According to DFT-r2SCAN, the (110) surface plane of ordered SnSe0.25Te0.75 in #13 (11.1 Å film) has a calculated smallest direct gap of 0.574 eV. According to vdW-DF3-opt1, a (100)-oriented slab of BaPd2Sb2 (about 7 Å thick, with Pt for the outermost Pd) has an electronic DOS in a window of about ±0.2 eV centered on the Fermi energy of 0.646 states/eV per atom.